{"compound": "ZrFeOs2B2", "space_group": "Cmmm", "system": "spins up-up-down", "method": "GGA-PBEsol", "remark": "doubtful", "energy relative to the parallel start [meV per Fe atom]": 31.10}
{"compound": "NbAs", "space_group": "I41md", "system": "+1.12% shear strain between [001] and [110]", "method": "PET-OMat-S+D3(BJ) (machine-learned potential)", "energy relative to the unstrained cell [meV/atom]": 0.749, "shear stress [GPa]": 1.175}
{"compound": "Zr2MoSb", "space_group": "P4/mmm", "method": "PET-OMat-S (machine-learned potential)", "remark": "without LO-TO splitting", "highest zone-center phonon [cm-1]": 219}
{"compound": "MnPb2", "space_group": "I4/mcm", "method": "GGA-PBEsol", "remark": "not the ground state", "density of states within about 0.4 eV of the Fermi level [states/eV per atom]": 0.770, "spin polarisation near the Fermi level [%]": -28.77, "largest spin moment on one atom [μB]": 3.224, "orbital moment of the most magnetic element [μB]": 0.073, "shear modulus (Hill average) [GPa]": 26.44, "Young's modulus (Hill average) [GPa]": 66.41}
{"compound": "MnFe3PtNi", "space_group": "Pm", "method": "GGA-PBEsol", "magnetic moment [μB/atom]": 1.50}
{"compound": "ordered Cd0.2Zn0.8S0.4Se0.6", "space_group": "R3m", "system": "+2.4% biaxial strain in the (0001) plane", "method": "GGA-PBEsol", "energy relative to the unstrained cell [meV/atom]": 9.073, "mean in-plane stress, positive in tension [GPa]": 2.803}
{"compound": "Na3Sc3Ga2N6", "space_group": "P-6", "system": "+0.8% biaxial strain in the (0001) plane", "method": "mBJ", "computed smallest direct gap [eV]": 0.997}
{"compound": "C17H22B10", "space_group": "P-1", "system": "at 2 GPa", "method": "r²SCAN+D4", "electron effective mass [m_e]": 3.50}
{"compound": "rubidium dibromoiodide (RbIBr2)", "space_group": "R-3m", "method": "r²SCAN", "electron effective mass [m_e]": 0.90}
{"compound": "C12H8N2Te4", "space_group": "P-1", "system": "at 0.5 GPa", "method": "r²SCAN+D3(BJ)", "density of states within about 0.4 eV of the Fermi level [states/eV per atom]": 0.084}
{"compound": "Ag2PbSiSe2Te2", "space_group": "C2", "method": "HSE", "computed band gap [eV]": 1.40}
{"compound": "SnAl2O4", "space_group": "Cmcm", "method": "GGA-PBEsol", "lowest optical phonon at the zone centre (negative if imaginary) [cm⁻¹]": -235.5, "mean electronic relative permittivity": 5.861, "long-wavelength refractive index (mean over directions)": 2.421}
{"compound": "Al2B3As3Sb2", "space_group": "Imm2", "system": "+3% uniaxial strain along [010], other dimensions held", "method": "r²SCAN", "density of states within about 0.2 eV of the Fermi level [states/eV per atom]": 0.079, "energy relative to the unstrained cell [meV/atom]": 9.260, "uniaxial stress, positive in tension [GPa]": 4.829}
{"compound": "Tl2CuAuI6", "space_group": "I4/mmm", "method": "CAM-B3LYP", "computed band gap [eV]": 3.32}
{"compound": "Nb3IrNi3Si5", "space_group": "R3m", "method": "MACE-MPA-0 (machine-learned potential)", "bulk modulus [GPa]": 158}
{"compound": "Cd3Be2STe4", "space_group": "Cm", "system": "+3% shear strain between [010] and [100]", "method": "HSE", "mean distance to the nearest neighbour [Å]": 2.476, "shortest distance from Cd to its first shell of neighbours [Å]": 2.563, "longest distance from Cd to its first shell of neighbours [Å]": 2.864}
{"compound": "Co4CuSe8", "space_group": "F-43m", "method": "r²SCAN", "volume [Å³/atom]": 18.5}
{"compound": "Bi2Te3O10", "space_group": "C2/c", "method": "r²SCAN", "electron effective mass [m_e]": 2.47}
{"compound": "ScBi3Ru2O9", "space_group": "C2/m", "system": "at 15 GPa", "method": "r²SCAN", "density of states within about 0.4 eV of the Fermi level [states/eV per atom]": 0.267, "spin polarisation near the Fermi level [%]": -70.20, "largest spin moment on one atom [μB]": 0.725}
{"compound": "HfZrTiSe6", "space_group": "Cm", "method": "TM", "remark": "doubtful: it includes the strain energy of another functional's geometry", "formation energy [eV/atom]": -1.31}
{"compound": "ordered Zr0.5Ti0.5Ir2Cu", "space_group": "P4/mmm", "system": "+1% biaxial strain in the (100) plane", "method": "MACE-MPA-0 (machine-learned potential)", "volume [Å³/atom]": 14.8}
{"compound": "La3Ru2NiSn3", "space_group": "P-62m", "method": "LDA", "density of states within about 0.2 eV of the Fermi level [states/eV per atom]": 0.630}
{"compound": "Hf4InC2As", "space_group": "P-6m2", "method": "LDA", "volume [Å³/atom]": 16.0}
{"compound": "Hf3Rh", "space_group": "Cmcm", "method": "r²SCAN", "density of states within about 0.2 eV of the Fermi level [states/eV per atom]": 0.876, "shear modulus (Hill average) [GPa]": 36.21, "Young's modulus (Hill average) [GPa]": 99.70, "Poisson's ratio (Hill average)": 0.377, "longitudinal speed of sound in a polycrystal [km/s]": 3.700, "transverse speed of sound in a polycrystal [km/s]": 1.646}